HSE06+D3 predicts that the gallium aluminum selenide GaAlSe2 in P-6m2 (under biaxial strain of -2% in the (0001) plane) has a strain along the (0001) plane normal of 0.892 %.
HSE06 hybrid DFT gives AgHF2 in P63/mmc (+2.4% biaxial strain in the (0001) plane, other dimensions held) an effective mass of electrons of 0.61 mₑ.
MACE-MPA-0 (machine-learned potential) gives intermetallic WPd2Ni2 in C2/m a bulk modulus K of 212 GPa.
DFT (PBEsol) gives the barium lead gallium oxide BaPbGa4O8 in Pm a mean atomic volume of 15 Å³ per atom.
DFT (PBEsol) predicts that intermetallic Mn2Fe3Al4 in P-3m1 (pressure: 4 GPa) has a ΔV/V of -2.307 %.
r2SCAN meta-GGA predicts that PtFePdNi in P2/m (remark: without LO-TO splitting) has a top zone-centre optical mode of 257 1/cm.
vdW-DF-C09 predicts that Ga6N3P2As in Pmm2 has a DOS within ~0.4 eV of EF of 0.062 states/eV per atom.
PET-OMat-S (machine-learned potential) predicts that intermetallic V2Mn2FeAl in Cmcm has a heat of formation of -0.2 eV/atom.
PET-MAD-S 1.6 (machine-learned potential) gives Sn2Hg2SeTe3 in R-3m a mean atomic volume of 29 Å³ per atom.
DFT (PBEsol) predicts that VRh in Cmmm (-3% biaxial strain in the (001) plane) has a DOS within ~0.2 eV of EF of 0.788 states/eV per atom, an average band velocity magnitude at EF of 2.621 10⁵ m/s, an E_strain of 37.20 meV/atom and a mean in-plane normal stress in the tension-positive convention of -15.01 GPa.
r2SCAN meta-GGA gives Bi2SiN2O2 in P-3m1 an effective mass of electrons of 0.69 mₑ.
r2SCAN meta-GGA gives intermetallic Ru2CoNiAl4 in P4/mmm (P4/mmm atomic arrangement with 33% mixed pairs) a mean atomic volume of 12 Å³ per atom.
HISS predicts that the lithium silver indium selenide LiAgIn2Se4 in I-4 (remark: without LO-TO splitting) has a top zone-centre optical mode of 322 1/cm.
rVV10 gives PdOF3 in C2/m a mean atomic volume of 13 Å³ per atom.
r2SCAN meta-GGA gives the barium lutetium oxide Ba2Lu2O5 in Ima2 (under biaxial strain of +1.5% in the (100) plane) a maximum first-shell bond length around barium of 2.974 Å and a strain along the (100) plane normal of -1.302 %.
r2SCAN meta-GGA gives the cesium potassium gold antimonide Cs3K2AuSb2 in R-3m an effective mass of electrons of 0.23 mₑ.
PET-MAD-S 1.6 (machine-learned potential) predicts that ZnGe3C2 in P3m1 has a mean atomic volume of 15 Å³ per atom.
rVV10 gives Ir2RhCo4Ni in P4/mmm (remark: doubtful) an elastic constant C44 of 147.9 GPa, a M_orb for the most magnetic atomic species of 0.100 μB, an isotropic Poisson ratio (VRH) of 0.251, a polycrystalline longitudinal sound velocity of 5.087 km s⁻¹, a polycrystalline transverse sound velocity of 2.934 km s⁻¹ and a Debye temperature from elastic constants of 417.6 K.
PET-OMat-S (machine-learned potential) gives Hg2Be4Se3Te3 in P3m1 a modulus of rigidity (Hill average) of 24.08 GPa, a Young's modulus (Voigt–Reuss–Hill average) of 62.37 GPa, an elastic constant C11 of 77.12 GPa, an elastic constant C12 of 29.36 GPa, an elastic constant C13 of 33.63 GPa and an elastic constant C33 of 120.0 GPa.
DFT (PBEsol) gives Ir3Se2Te4 in C2/m a DOS within ~0.2 eV of EF of 0.174 states/eV per atom.
PET-OMAD-S (machine-learned potential) predicts that the hafnium germanide Hf3Ge2 in P4/mbm has a mean atomic volume of 18 Å³ per atom.
DFT (PBEsol) gives GdCdGa in P63/mmc a volumetric mass density of 8.557 g cm⁻³, a mean nearest-neighbour distance of 2.856 Å, an a of 4.640 Å, a c-axis lattice parameter of 7.064 Å and an average of the 3 shortest interatomic distances from the Cd site of 2.679 Å.
rev-vdW-DF2 predicts that Hg2Ga2S3Se in R3m has a mean atomic volume of 26 Å³ per atom.
HSE06 hybrid DFT predicts that intermetallic La2Ni4GaAl3 in P-4m2 has a heat of formation of -0.6 eV/atom.